Simulation summary

Sr2BiAlO6 (Fm-3m)
functional: r²SCAN shifted to the HSE06 gap
direct optical absorption coefficient α at λ = 589 nm: 0.00 per μm
limiting efficiency of a 0.5-micrometre-thick solar cell based on the direct absorption spectrum: 5.9 %

Cs6AuH3F2 (C2/m, No. 12)
functional: r²SCAN+rVV10 shifted to the HSE06 gap
index of refraction at 589 nm for light polarized 43° from the c-axis: 1.88
principal refractive index at 589 nm (30° from a): 1.88
nb(589 nm): 1.91

Sr3RhCmO6 (R-3c, No. 167)
functional: r2SCAN
E_f: -2.72 eV atom⁻¹

LiAg2AsSe4 (I-4, No. 82)
functional: r²SCAN+rVV10
E_hull: 53 meV per atom
energy of cohesion: 3.05 eV atom⁻¹
calculated density: 5.17 g cm⁻³

Ba2UCd2As4 (C2/m, No. 12)
functional: HSE06
calculated smallest direct band-gap energy Eg,dir: 0.75 eV

Zr6MoRu5 (Cmmm, No. 65)
functional: r2SCAN
absorption cross section per unit volume of a small sphere in water from 400 to 700 nm: 9.2 μm²/μm³
absorption cross section per unit volume of a small sphere in water from 700 to 1350 nm: 4.8 μm²/μm³

Ba2Ag2TeSe2 (C2/m, No. 12)
functional: r²SCAN+rVV10
V/N: 31.7 A^3/atom

LaRu2B6 (Immm)
functional: r2SCAN
absorption cross section per unit volume of a small sphere in water from 400 to 700 nm: 16 μm²/μm³
absorption cross section per unit volume of a small sphere in water from 700 to 1350 nm: 5.4 μm²/μm³

Sr2Pt4Ga3P (P-4m2, No. 115)
functional: r2SCAN
interband part of Im ε(ω) at a photon energy of 3 eV: 7.9
interband part of Im ε(ω) at a photon energy of 5 eV: 4.8

Cu3Au12Al (P4/mmm)
functional: r2SCAN
first-neighbor distance r(Cu–Au): 2.82 Å
minimum Au–Au interatomic distance: 2.83 Å
first-neighbor distance r(Au–Al): 2.85 Å

La2Pt (C2/m, No. 12)
functional: r2SCAN
density of states at the Fermi level: 0.86 per eV per atom

K2BaBr6 (P-1)
functional: r²SCAN+rVV10
avg. Bader vol. (K): 21.4 Å³
avg. Bader vol. (Ba): 28.3 Å³
avg. Bader vol. (Br): 38.8 Å³

TiMn2P12 (C2/c, No. 15)
functional: HSE06
calculated smallest direct band-gap energy Eg,dir: 0.68 eV

CaTiSi2O7 (C2)
functional: r2SCAN
avg. Bader vol. (Ca): 11.7 Å³
avg. Bader vol. (Ti): 7.0 Å³
avg. Bader vol. (Si): 2.8 Å³
avg. Bader vol. (O): 14.5 Å³

Zr5Co4Ru (P4/mmm, No. 123)
functional: r2SCAN
Drude plasma energy ħΩ_p: 4.16 eV
Fermi velocity vF (rms): 4.66 ×10⁵ m/s
figure of merit ρ0λ: 14.3 ×10⁻¹⁶ Ω m²
lowest free-carrier plasma energy: 3.51 eV
maximum plasma frequency: 4.45 eV
ρλ along the most favorable axis: 12.6 ×10⁻¹⁶ Ω m²

Ba3SrIn (Pmma, No. 51)
functional: r2SCAN
density of states at the Fermi level: 0.59 per eV per atom